First-principles data

clean MgO(100), Ti atom (bonded to 4 O, and to O of the surface) of intact adsorbed Ti(OiPr)4, coverage 0.57 per nm² by r²SCAN on r²SCAN+rVV10 geometries => initial-state Bader charge of Ti (no core hole) 2.24 e